Relaxed structures from a DFT study of Mo substituting for Al at the (112)[1-10] symmetric tilt grain boundary in θ-CuAl2

They can include metastable forms and reference structures, such as a clean host or a free molecule. Learned potentials proposed many of the starting structures, and made any amorphous part.

A periodic cell (Al91Cu46Mo), relaxed in r2SCAN with the first 26 atoms held:
138
Lattice="8.4873 4.8752 0 0 9.7504 0 0 0 24.1337" pbc="T T T"
Cu 2.206 10.492 0.028
Al 5.259 6.214 0.235
Cu 5.397 8.657 0.212
Al 5.373 11.349 0.301
Al 1.018 3.475 0.866
Al 1.043 8.431 1.056
Cu 7.33 7.245 1.544
Cu 3.241 7.186 1.645
Cu 7.439 12.091 1.563
Cu 3.236 2.311 1.651
Al 3.938 4.649 1.85
Al 6.684 4.675 1.794
Al 3.839 9.618 1.832
Al 6.823 9.653 1.849
Cu 1.075 7.252 22.241
Cu 5.279 7.357 22.188
Al 4.603 9.841 22.171
Cu 5.276 12.266 22.185
Cu 1.073 2.346 22.286
Al 7.438 8.477 22.813
Al 7.352 13.242 23.09
Al 3.236 3.047 23.456
Al 3.141 7.976 23.458
Al 8.261 5.855 23.911
Al 8.46 10.733 23.936
Cu 2.489 5.522 24.067
Al 1.087 1.112 2.42
Al 1.131 5.884 2.392
Al 5.326 7.298 3.094
Al 5.345 12.128 3.08
Al 2.424 3.533 3.829
Cu 3.227 6.012 3.816
Cu 7.452 6.043 3.755
Al 2.44 8.415 3.837
Al 8.254 8.43 3.788
Cu 3.227 10.894 3.846
Cu 7.496 10.938 3.806
Al 8.262 13.34 3.778
Al 5.362 4.732 4.458
Al 5.355 9.611 4.47
Al 1.101 1.236 5.237
Al 1.123 6.118 5.242
Al 4.02 2.38 5.902
Cu 3.238 4.807 5.888
Cu 7.493 4.855 5.866
Al 3.988 7.253 5.911
Al 6.712 7.285 5.871
Cu 3.229 9.702 5.925
Cu 7.484 9.722 5.866
Al 6.737 12.182 5.902
Al 1.111 3.579 6.553
Al 1.109 8.463 6.586
Al 5.38 4.908 7.276
Al 5.356 9.777 7.298
Cu 7.476 8.529 7.947
Al 8.274 11.033 7.931
Cu 3.271 3.631 7.976
Al 2.459 6.052 7.973
Al 8.277 6.166 7.983
Cu 3.249 8.48 7.998
Al 2.466 10.96 8.04
Cu 7.492 13.449 8.004
Al 5.365 7.215 8.617
Al 5.42 12.123 8.598
Al 1.136 3.494 9.348
Al 1.142 8.758 9.402
Al 6.767 9.876 9.86
Al 4.021 4.775 10.046
Cu 3.364 2.404 10.07
Al 7.125 5.043 10.085
Cu 3.234 7.215 10.083
Al 3.775 9.707 10.096
Cu 7.332 7.455 10.195
Cu 7.43 12.25 10.22
Al 1.051 6.092 10.558
Mo 1.196 1.266 11.066
Al 5.304 6.653 11.388
Al 5.288 11.495 11.418
Al 0.185 3.82 11.807
Al 0.208 8.712 11.902
Cu 6.15 4.07 12.049
Cu 6.09 9.066 12.036
Cu 3.033 5.879 12.168
Al 3.065 3.158 12.34
Al 3.131 8.351 12.296
Al 7.54 6.196 12.845
Al 7.523 11.143 12.899
Cu 1.038 2.557 13.69
Cu 1.143 7.372 13.678
Cu 5.285 7.409 13.709
Cu 5.223 12.29 13.731
Al 1.779 10.008 13.751
Al 1.681 4.982 13.919
Al 4.598 5.004 13.864
Al 4.545 9.935 13.888
Al 7.363 8.708 14.424
Al 7.36 13.578 14.431
Al 3.148 2.495 15.163
Al 3.169 7.353 15.163
Al 0.221 1.296 15.825
Al 0.221 6.207 15.829
Cu 1.022 8.619 15.785
Cu 0.993 3.694 15.859
Cu 5.259 3.744 15.884
Al 6.027 6.209 15.885
Cu 5.261 8.613 15.873
Al 6.045 11.086 15.869
Al 3.134 5.019 16.528
Al 3.136 9.878 16.513
Al 7.365 8.533 17.276
Al 7.384 13.416 17.261
Al 1.776 2.466 17.927
Cu 1.007 4.921 17.915
Al 1.771 7.352 17.914
Cu 1.011 9.784 17.901
Cu 5.248 4.929 17.97
Al 4.486 7.374 17.958
Cu 5.259 9.818 17.968
Al 4.489 12.246 17.953
Al 7.377 6.181 18.578
Al 7.383 11.067 18.583
Al 3.13 9.723 19.344
Al 3.128 4.851 19.361
Cu 1.001 1.232 20.004
Al 0.202 3.614 19.984
Al 6.039 3.677 20.044
Cu 1.003 6.112 20.007
Cu 5.256 6.146 20.049
Al 0.218 8.496 19.987
Al 6.027 8.561 20.059
Cu 5.261 11.009 20.064
Al 3.127 2.496 20.684
Al 3.129 7.39 20.68
Al 7.383 5.936 21.373
Al 7.399 10.927 21.396
Al 1.724 4.749 21.907
Al 1.762 9.657 21.915
Al 4.55 4.926 22.079

A periodic cell (Al91Cu46Mo), relaxed in r2SCAN with the first 26 atoms held:
138
Lattice="8.4873 4.8752 0 0 9.7504 0 0 0 24.1337" pbc="T T T"
Cu 2.206 10.492 0.028
Al 5.259 6.214 0.235
Cu 5.397 8.657 0.212
Al 5.373 11.349 0.301
Al 1.018 3.475 0.866
Al 1.043 8.431 1.056
Cu 7.33 7.245 1.544
Cu 3.241 7.186 1.645
Cu 7.439 12.091 1.563
Cu 3.236 2.311 1.651
Al 3.938 4.649 1.85
Al 6.684 4.675 1.794
Al 3.839 9.618 1.832
Al 6.823 9.653 1.849
Cu 1.075 7.252 22.241
Cu 5.279 7.357 22.188
Al 4.603 9.841 22.171
Cu 5.276 12.266 22.185
Cu 1.073 2.346 22.286
Al 7.438 8.477 22.813
Al 7.352 13.242 23.09
Al 3.236 3.047 23.456
Al 3.141 7.976 23.458
Al 8.261 5.855 23.911
Al 8.46 10.733 23.936
Cu 2.489 5.522 24.067
Al 1.086 1.107 2.406
Al 1.128 5.875 2.395
Al 5.321 7.292 3.087
Al 5.347 12.134 3.075
Cu 7.453 6.048 3.738
Al 2.414 3.538 3.818
Cu 3.223 6.012 3.812
Al 2.446 8.411 3.826
Al 8.242 8.431 3.786
Cu 3.229 10.898 3.833
Cu 7.486 10.931 3.803
Al 8.262 13.333 3.769
Al 5.345 4.747 4.458
Al 5.353 9.605 4.473
Al 1.099 1.217 5.213
Al 1.113 6.098 5.231
Cu 7.479 4.849 5.831
Al 3.999 2.382 5.895
Cu 3.216 4.798 5.887
Al 4.012 7.245 5.906
Al 6.694 7.276 5.882
Cu 3.242 9.692 5.896
Cu 7.464 9.709 5.872
Al 6.689 12.188 5.857
Al 1.109 3.558 6.516
Al 1.093 8.467 6.517
Al 5.356 4.946 7.257
Al 5.364 9.743 7.338
Al 2.427 6.064 7.925
Al 8.289 6.134 7.912
Al 8.216 11.044 7.853
Cu 3.253 3.611 8.002
Cu 3.236 8.48 7.969
Cu 7.501 8.489 7.958
Al 2.502 10.929 7.974
Cu 7.458 13.464 7.973
Al 5.376 12.118 8.601
Al 5.375 7.259 8.78
Al 1.141 3.519 9.298
Al 1.109 8.812 9.285
Al 6.827 9.858 9.877
Al 6.807 5.046 9.99
Cu 3.264 2.265 10.115
Al 3.965 4.722 10.058
Cu 3.062 7.285 10.09
Al 4.014 9.563 10.117
Cu 7.375 12.318 10.189
Al 0.933 6.145 10.286
Cu 7.531 7.429 10.309
Al 1.196 1.362 11.117
Mo 5.2 6.536 11.389
Al 5.286 11.54 11.404
Al 0.382 8.623 11.838
Al 0.321 4.041 11.902
Cu 2.623 5.602 11.981
Cu 6.419 3.996 12.15
Cu 6.246 9.061 12.087
Al 3.096 3.105 12.408
Al 3.245 8.039 12.465
Al 7.388 6.275 12.837
Al 7.454 11.204 13.004
Al 4.666 5.106 13.614
Cu 1.028 2.459 13.671
Cu 1.154 7.312 13.735
Cu 5.224 12.312 13.747
Cu 5.329 7.501 13.824
Al 1.857 9.88 13.854
Al 4.576 9.939 13.865
Al 1.877 4.955 14.118
Al 7.427 8.725 14.476
Al 7.42 13.623 14.468
Al 3.151 2.468 15.17
Al 3.192 7.354 15.274
Al 0.222 1.27 15.826
Cu 5.255 3.781 15.849
Cu 1.019 8.584 15.844
Cu 1.001 3.647 15.904
Al 0.202 6.175 15.872
Al 6.015 6.208 15.894
Cu 5.282 8.647 15.924
Al 6.033 11.114 15.886
Al 3.149 4.975 16.581
Al 3.132 9.889 16.552
Al 7.378 8.535 17.316
Al 7.369 13.407 17.273
Al 1.776 7.341 17.938
Cu 1.006 9.769 17.934
Al 1.799 2.444 17.958
Cu 1.017 4.899 17.952
Cu 5.255 4.93 17.968
Al 4.501 7.386 17.983
Cu 5.261 9.833 17.987
Al 4.5 12.261 17.967
Al 7.378 6.176 18.583
Al 7.387 11.062 18.601
Al 3.138 4.836 19.389
Al 3.129 9.729 19.365
Cu 0.997 1.226 20.019
Al 0.201 3.604 20.001
Al 6.034 3.675 20.049
Cu 1.005 6.11 20.02
Al 0.209 8.492 20.003
Cu 5.261 6.147 20.053
Al 6.033 8.567 20.079
Cu 5.261 11.008 20.079
Al 3.127 2.493 20.697
Al 3.132 7.385 20.684
Al 7.379 5.932 21.382
Al 7.395 10.923 21.404
Al 1.722 4.745 21.917
Al 1.751 9.653 21.926
Al 4.539 4.926 22.078

A slab (Al91Cu46Mo), relaxed in r2SCAN with the first 26 atoms held:
138
Lattice="8.4873 4.8752 0 0 9.7504 0 0 0 36.73" pbc="T T F"
Al 4.653 9.861 16.33
Cu 5.326 12.283 16.344
Cu 1.134 2.365 16.442
Cu 1.128 7.278 16.404
Cu 5.34 7.372 16.353
Al 7.498 8.501 16.944
Al 7.402 13.268 17.236
Al 3.289 3.054 17.622
Al 3.202 7.982 17.62
Al 0.022 5.878 18.091
Al 8.321 5.877 18.073
Cu 2.542 5.522 18.235
Cu 2.274 10.495 18.33
Al 5.314 6.227 18.544
Cu 5.461 8.673 18.502
Al 5.428 11.358 18.605
Al 1.071 3.484 19.176
Al 1.094 8.432 19.334
Cu 7.394 7.242 19.864
Cu 7.496 12.094 19.878
Cu 3.29 2.313 19.969
Cu 3.291 7.186 19.957
Al 6.75 4.679 20.083
Al 3.899 9.619 20.14
Al 6.899 9.654 20.135
Al 3.986 4.658 20.159
Al 3.211 8.246 6.564
Cu 3.205 5.976 7.157
Al 1.007 4.953 7.377
Al 5.398 4.96 7.416
Al 7.591 6.254 7.433
Al 7.302 11.126 7.433
Cu 1.145 7.413 7.767
Cu 5.268 7.421 7.785
Cu 1.089 2.536 7.924
Al 1.793 9.967 7.93
Al 4.621 9.966 7.949
Cu 5.32 12.29 7.947
Al 3.201 3.723 8.082
Al 7.373 8.663 8.57
Al 7.523 13.534 8.567
Al 3.208 7.089 9.351
Mo 3.21 1.861 9.82
Al 0.333 6.153 9.937
Al 0.333 1.321 10.032
Cu 1.073 3.754 9.969
Cu 5.347 3.764 9.99
Al 6.086 6.165 9.965
Cu 1.089 8.553 9.967
Cu 5.323 8.559 9.997
Al 6.085 11.083 10.055
Al 3.206 4.753 10.755
Al 3.202 9.327 10.926
Al 7.439 8.592 11.392
Al 7.453 13.466 11.393
Al 1.849 2.532 12.115
Cu 1.056 4.948 12.079
Cu 5.349 4.96 12.114
Al 1.806 7.331 12.1
Al 4.59 7.344 12.128
Cu 1.084 9.797 12.099
Cu 5.316 9.815 12.14
Al 4.564 12.302 12.134
Al 7.458 6.228 12.716
Al 7.433 11.106 12.719
Al 3.201 4.884 13.534
Al 3.203 9.695 13.635
Al 0.264 3.652 14.144
Cu 1.079 1.269 14.164
Al 6.105 3.709 14.213
Cu 1.058 6.142 14.172
Cu 5.331 6.17 14.212
Al 0.267 8.524 14.175
Al 6.104 8.586 14.239
Cu 5.314 11.04 14.211
Al 3.189 2.523 14.844
Al 3.192 7.385 14.895
Al 7.46 5.964 15.525
Al 7.442 10.964 15.546
Al 1.778 4.775 16.077
Al 1.797 9.68 16.103
Al 4.607 4.945 16.247
Al 1.146 1.106 20.708
Al 1.185 5.899 20.694
Al 5.377 7.29 21.393
Al 5.401 12.127 21.386
Cu 7.511 6.038 22.041
Al 2.465 3.542 22.134
Cu 3.275 6.015 22.136
Al 2.486 8.416 22.135
Al 8.301 8.424 22.087
Cu 7.548 10.931 22.091
Al 8.31 13.328 22.068
Cu 3.271 10.903 22.161
Al 5.393 4.736 22.74
Al 5.396 9.605 22.741
Al 1.135 1.231 23.543
Al 1.154 6.109 23.552
Cu 7.523 4.836 24.132
Al 6.741 7.263 24.15
Cu 7.526 9.707 24.149
Cu 3.244 4.812 24.216
Cu 3.244 9.69 24.22
Al 6.743 12.142 24.153
Al 4.002 2.395 24.258
Al 4.002 7.268 24.252
Al 1.145 3.572 24.909
Al 1.145 8.451 24.907
Al 5.36 4.922 25.489
Al 5.359 9.795 25.487
Al 8.347 6.108 26.233
Cu 7.5 8.463 26.219
Al 8.344 10.983 26.244
Cu 7.503 13.342 26.211
Al 2.526 6.096 26.35
Cu 3.227 3.64 26.36
Cu 3.232 8.516 26.36
Al 2.529 10.97 26.354
Al 5.308 7.294 26.992
Al 5.308 12.175 26.992
Al 1.04 3.646 27.782
Al 1.039 8.52 27.778
Al 6.482 5.006 27.851
Al 6.467 9.88 27.851
Cu 7.355 7.362 28.544
Cu 7.355 12.23 28.539
Cu 3.257 2.39 28.595
Al 3.435 4.83 28.608
Cu 3.257 7.266 28.591
Al 3.428 9.704 28.617
Al 1 1.22 28.952
Al 1.007 6.096 28.954
Cu 5.364 3.729 29.608
Cu 5.36 8.605 29.614
Al 5.339 6.233 29.931
Al 5.332 11.11 29.939
Al 7.639 4.586 30.196
Al 7.63 9.486 30.199

A slab (Al91Cu46Mo), relaxed in r2SCAN with the first 26 atoms held:
138
Lattice="8.4873 4.8752 0 0 9.7504 0 0 0 36.73" pbc="T T F"
Al 4.653 9.861 16.33
Cu 5.326 12.283 16.344
Cu 1.134 2.365 16.442
Cu 1.128 7.278 16.404
Cu 5.34 7.372 16.353
Al 7.498 8.501 16.944
Al 7.402 13.268 17.236
Al 3.289 3.054 17.622
Al 3.202 7.982 17.62
Al 0.022 5.878 18.091
Al 8.321 5.877 18.073
Cu 2.542 5.522 18.235
Cu 2.274 10.495 18.33
Al 5.314 6.227 18.544
Cu 5.461 8.673 18.502
Al 5.428 11.358 18.605
Al 1.071 3.484 19.176
Al 1.094 8.432 19.334
Cu 7.394 7.242 19.864
Cu 7.496 12.094 19.878
Cu 3.29 2.313 19.969
Cu 3.291 7.186 19.957
Al 6.75 4.679 20.083
Al 3.899 9.619 20.14
Al 6.899 9.654 20.135
Al 3.986 4.658 20.159
Al 3.203 8.308 6.548
Al 3.198 3.475 6.978
Cu 3.197 6.036 7.183
Al 7.554 6.225 7.542
Al 7.32 11.095 7.54
Al 1.126 4.957 7.66
Al 5.258 4.962 7.692
Cu 1.131 7.43 7.793
Cu 5.268 7.438 7.807
Cu 1.135 2.533 7.919
Cu 5.262 12.288 7.933
Al 1.747 9.94 7.955
Al 4.639 9.944 7.98
Al 7.388 8.642 8.604
Al 7.489 13.513 8.595
Al 3.202 7.388 9.352
Al 3.203 2.395 9.472
Cu 1.093 3.784 10.004
Cu 5.313 3.79 10.027
Al 0.331 6.216 10.023
Al 6.063 6.232 10.045
Cu 1.067 8.61 10.009
Cu 5.325 8.621 10.044
Al 0.314 1.343 10.062
Al 6.084 11.104 10.082
Al 3.201 5.051 10.681
Al 3.194 9.827 10.711
Al 7.44 8.575 11.437
Al 7.439 13.449 11.436
Al 1.837 2.51 12.095
Cu 1.075 4.942 12.103
Cu 5.319 4.958 12.132
Al 1.841 7.385 12.087
Al 4.542 7.399 12.115
Cu 1.065 9.817 12.104
Cu 5.321 9.838 12.148
Al 4.558 12.281 12.122
Al 7.441 6.224 12.748
Al 7.441 11.096 12.753
Al 3.197 4.881 13.523
Al 3.19 9.725 13.52
Cu 1.067 1.266 14.179
Al 0.258 3.642 14.151
Al 6.1 3.703 14.212
Cu 1.059 6.143 14.174
Cu 5.325 6.17 14.214
Al 0.274 8.525 14.163
Al 6.085 8.586 14.228
Cu 5.315 11.035 14.23
Al 3.188 2.524 14.854
Al 3.192 7.401 14.863
Al 7.444 5.951 15.543
Al 7.451 10.955 15.561
Al 1.781 4.775 16.071
Al 1.818 9.68 16.084
Al 4.6 4.947 16.244
Al 1.137 1.101 20.709
Al 1.187 5.904 20.708
Al 5.368 7.279 21.379
Al 5.409 12.145 21.377
Cu 3.271 6.013 22.145
Cu 7.492 6.044 22.052
Al 2.484 8.412 22.138
Al 8.302 8.429 22.107
Cu 3.285 10.923 22.143
Cu 7.55 10.926 22.1
Al 8.311 13.325 22.082
Al 2.468 3.558 22.158
Al 5.421 9.609 22.692
Al 5.362 4.75 22.78
Al 1.129 1.19 23.514
Al 1.159 6.188 23.576
Cu 7.491 4.813 24.125
Al 4.061 7.275 24.248
Al 6.78 7.269 24.178
Cu 3.251 9.689 24.173
Cu 7.569 9.734 24.199
Al 6.71 12.153 24.167
Al 3.962 2.415 24.267
Cu 3.225 4.857 24.28
Al 1.165 3.538 24.888
Al 1.146 8.512 24.97
Al 5.385 9.789 25.378
Al 5.346 4.918 25.596
Al 8.249 6.007 26.254
Cu 7.621 8.452 26.268
Al 2.51 10.909 26.34
Al 8.378 11.077 26.27
Cu 7.338 13.402 26.258
Cu 3.143 3.679 26.426
Al 2.596 6.235 26.424
Cu 3.44 8.567 26.351
Al 5.211 12.175 26.944
Al 5.486 7.216 26.984
Mo 1.124 8.703 27.641
Al 6.31 9.808 27.767
Al 1.031 3.855 27.983
Cu 7.277 12.04 28.28
Cu 3.289 2.455 28.631
Al 7.312 4.82 28.563
Cu 3.433 7.288 28.599
Al 3.445 4.86 28.699
Cu 7.433 7.495 28.658
Al 3.373 9.695 28.71
Al 1.083 1.296 28.823
Al 1.109 6.406 29.014
Cu 5.432 3.75 29.633
Al 5.439 6.26 29.72
Cu 5.399 8.655 29.68
Al 5.243 11.136 29.9
Al 7.63 9.733 30.076
Al 7.547 12.445 30.699

A slab (Al91Cu46Mo), relaxed in r2SCAN with the first 26 atoms held:
138
Lattice="8.4873 4.8752 0 0 9.7504 0 0 0 36.73" pbc="T T F"
Al 4.653 9.861 16.33
Cu 5.326 12.283 16.344
Cu 1.134 2.365 16.442
Cu 1.128 7.278 16.404
Cu 5.34 7.372 16.353
Al 7.498 8.501 16.944
Al 7.402 13.268 17.236
Al 3.289 3.054 17.622
Al 3.202 7.982 17.62
Al 0.022 5.878 18.091
Al 8.321 5.877 18.073
Cu 2.542 5.522 18.235
Cu 2.274 10.495 18.33
Al 5.314 6.227 18.544
Cu 5.461 8.673 18.502
Al 5.428 11.358 18.605
Al 1.071 3.484 19.176
Al 1.094 8.432 19.334
Cu 7.394 7.242 19.864
Cu 7.496 12.094 19.878
Cu 3.29 2.313 19.969
Cu 3.291 7.186 19.957
Al 6.75 4.679 20.083
Al 3.899 9.619 20.14
Al 6.899 9.654 20.135
Al 3.986 4.658 20.159
Al 3.185 8.354 6.563
Al 3.11 3.519 6.968
Cu 3.182 6.068 7.176
Al 7.501 6.236 7.493
Al 7.318 11.346 7.527
Al 5.237 4.948 7.645
Al 1.056 5.027 7.562
Cu 1.151 7.472 7.75
Cu 5.253 7.478 7.74
Al 1.484 9.935 7.803
Cu 1.051 2.599 7.857
Cu 5.145 12.318 7.921
Al 4.6 9.986 7.963
Al 7.335 8.746 8.447
Mo 7.441 13.706 8.75
Al 3.264 7.396 9.334
Al 3.081 2.37 9.404
Cu 0.989 3.825 9.933
Al 0.304 1.287 10.03
Cu 5.135 3.796 10.048
Al 6.039 6.149 10.025
Al 0.33 6.352 9.959
Cu 5.387 8.621 9.99
Cu 1.214 8.653 10.014
Al 6.066 11.222 10.038
Al 3.135 5.058 10.69
Al 3.244 9.846 10.719
Al 7.429 8.545 11.423
Al 7.422 13.512 11.397
Cu 1.026 4.982 12.042
Al 1.771 2.528 12.066
Al 1.885 7.397 12.083
Al 4.577 7.408 12.094
Cu 1.09 9.821 12.126
Cu 5.344 9.864 12.101
Al 4.484 12.279 12.127
Cu 5.27 4.953 12.16
Al 7.43 11.159 12.726
Al 7.43 6.201 12.769
Al 3.157 4.897 13.529
Al 3.213 9.747 13.528
Al 0.248 3.658 14.122
Al 0.261 8.532 14.145
Cu 1.076 1.283 14.187
Al 6.091 3.703 14.201
Cu 1.052 6.148 14.161
Cu 5.3 6.179 14.221
Al 6.08 8.589 14.206
Cu 5.311 11.034 14.226
Al 3.19 2.535 14.855
Al 3.181 7.411 14.863
Al 7.439 5.942 15.535
Al 7.451 10.957 15.541
Al 1.771 4.775 16.067
Al 1.801 9.677 16.09
Al 4.596 4.946 16.251
Al 1.14 1.105 20.706
Al 1.183 5.896 20.694
Al 5.377 7.288 21.394
Al 5.401 12.124 21.386
Cu 7.507 6.037 22.045
Al 2.463 3.541 22.134
Cu 3.273 6.016 22.137
Al 2.483 8.415 22.135
Al 8.299 8.423 22.09
Cu 7.548 10.929 22.093
Al 8.308 13.326 22.07
Cu 3.268 10.901 22.157
Al 5.393 4.732 22.739
Al 5.395 9.606 22.741
Al 1.132 1.229 23.54
Al 1.151 6.106 23.551
Cu 7.521 4.833 24.136
Cu 3.242 4.81 24.215
Al 6.739 7.261 24.152
Cu 3.24 9.69 24.221
Cu 7.523 9.704 24.153
Al 6.738 12.139 24.153
Al 4.001 2.392 24.256
Al 3.998 7.267 24.251
Al 1.142 3.569 24.908
Al 1.143 8.447 24.906
Al 5.357 4.916 25.488
Al 5.356 9.793 25.489
Al 8.346 6.103 26.237
Cu 7.498 8.458 26.223
Al 8.342 10.979 26.245
Cu 7.5 13.338 26.213
Al 2.524 6.092 26.35
Cu 3.226 3.636 26.359
Cu 3.228 8.512 26.359
Al 2.528 10.966 26.356
Al 5.304 7.291 26.992
Al 5.305 12.172 26.993
Al 1.039 3.64 27.781
Al 1.037 8.516 27.778
Al 6.475 5.002 27.851
Al 6.465 9.877 27.853
Cu 7.352 7.355 28.544
Cu 7.352 12.228 28.54
Cu 3.253 2.386 28.595
Al 3.431 4.826 28.607
Cu 3.253 7.262 28.592
Al 3.425 9.699 28.618
Al 0.999 1.215 28.954
Al 1.002 6.091 28.953
Cu 5.359 3.725 29.609
Cu 5.357 8.601 29.615
Al 5.334 6.229 29.933
Al 5.33 11.106 29.938
Al 7.632 4.586 30.196
Al 7.627 9.478 30.199

A slab (Al91Cu46Mo, net moment 0.5 μB), relaxed in r2SCAN with the first 26 atoms held:
138
Lattice="8.4873 4.8752 0 0 9.7504 0 0 0 36.73" pbc="T T F"
Al 4.653 9.861 16.33
Cu 5.326 12.283 16.344
Cu 1.134 2.365 16.442
Cu 1.128 7.278 16.404
Cu 5.34 7.372 16.353
Al 7.498 8.501 16.944
Al 7.402 13.268 17.236
Al 3.289 3.054 17.622
Al 3.202 7.982 17.62
Al 0.022 5.878 18.091
Al 8.321 5.877 18.073
Cu 2.542 5.522 18.235
Cu 2.274 10.495 18.33
Al 5.314 6.227 18.544
Cu 5.461 8.673 18.502
Al 5.428 11.358 18.605
Al 1.071 3.484 19.176
Al 1.094 8.432 19.334
Cu 7.394 7.242 19.864
Cu 7.496 12.094 19.878
Cu 3.29 2.313 19.969
Cu 3.291 7.186 19.957
Al 6.75 4.679 20.083
Al 3.899 9.619 20.14
Al 6.899 9.654 20.135
Al 3.986 4.658 20.159
Al 3.199 8.114 6.418
Al 3.271 3.404 6.955
Cu 3.268 5.904 7.235
Al 7.818 5.728 7.377
Al 1.123 4.799 7.483
Al 5.378 4.836 7.647
Cu 5.317 7.346 7.707
Cu 1.256 2.33 7.819
Cu 1.15 7.235 7.771
Al 1.859 9.721 7.942
Al 4.58 9.828 7.888
Cu 5.225 12.149 7.929
Mo 7.224 10.396 8.126
Al 7.46 13.028 8.529
Al 7.514 7.978 8.641
Al 3.24 7.445 9.264
Al 3.203 2.388 9.494
Cu 1.082 3.744 9.935
Cu 5.436 8.63 9.946
Al 0.407 1.253 10.037
Cu 5.294 3.783 10
Al 6.019 6.159 10.005
Cu 1.044 8.568 9.987
Al 0.314 6.193 10.057
Al 6.01 11.135 10.201
Al 3.183 5.081 10.616
Al 3.221 9.777 10.701
Al 7.431 13.442 11.426
Al 7.456 8.566 11.451
Al 1.832 2.507 12.095
Cu 1.086 4.935 12.076
Cu 5.311 4.969 12.11
Al 1.853 7.371 12.075
Al 4.558 7.413 12.067
Cu 1.071 9.803 12.097
Al 4.524 12.296 12.145
Cu 5.317 9.81 12.162
Al 7.442 6.211 12.755
Al 7.442 11.09 12.761
Al 3.186 4.888 13.507
Al 3.193 9.722 13.519
Al 0.27 3.642 14.144
Cu 1.071 1.258 14.182
Al 6.089 3.708 14.2
Cu 1.058 6.142 14.174
Cu 5.312 6.172 14.206
Al 0.273 8.524 14.152
Al 6.089 8.58 14.229
Cu 5.311 11.037 14.235
Al 3.186 2.53 14.854
Al 3.186 7.398 14.863
Al 7.441 5.943 15.534
Al 7.451 10.949 15.557
Al 1.78 4.778 16.071
Al 1.808 9.676 16.088
Al 4.602 4.945 16.244
Al 1.145 1.1 20.709
Al 1.184 5.891 20.692
Al 5.376 7.288 21.395
Al 5.403 12.125 21.389
Cu 7.509 6.038 22.042
Al 2.464 3.541 22.134
Cu 3.274 6.015 22.136
Al 2.486 8.416 22.134
Al 8.3 8.425 22.091
Cu 7.55 10.929 22.093
Al 8.311 13.326 22.071
Cu 3.27 10.901 22.16
Al 5.394 4.733 22.74
Al 5.397 9.605 22.741
Al 1.134 1.229 23.543
Al 1.152 6.108 23.551
Cu 7.522 4.835 24.134
Cu 3.241 4.81 24.215
Al 6.739 7.263 24.151
Cu 3.243 9.689 24.223
Cu 7.525 9.705 24.153
Al 6.741 12.141 24.152
Al 4.001 2.393 24.256
Al 4 7.267 24.25
Al 1.142 3.567 24.908
Al 1.145 8.45 24.909
Al 5.357 4.918 25.487
Al 5.359 9.793 25.49
Al 8.346 6.105 26.238
Cu 7.499 8.46 26.223
Al 8.343 10.981 26.243
Cu 7.502 13.34 26.213
Al 2.525 6.094 26.349
Cu 3.225 3.637 26.359
Cu 3.232 8.513 26.36
Al 2.529 10.967 26.356
Al 5.306 7.292 26.992
Al 5.307 12.172 26.991
Al 1.038 3.64 27.783
Al 6.472 5.002 27.848
Al 1.038 8.52 27.779
Al 6.468 9.879 27.854
Cu 7.354 7.354 28.544
Cu 7.353 12.231 28.539
Cu 3.257 2.388 28.596
Al 3.432 4.828 28.607
Cu 3.254 7.264 28.591
Al 3.428 9.701 28.618
Al 1.004 1.218 28.957
Al 1.001 6.093 28.951
Cu 5.36 3.727 29.61
Cu 5.359 8.602 29.614
Al 5.335 6.23 29.931
Al 5.335 11.106 29.941
Al 7.637 4.587 30.189
Al 7.631 9.474 30.2
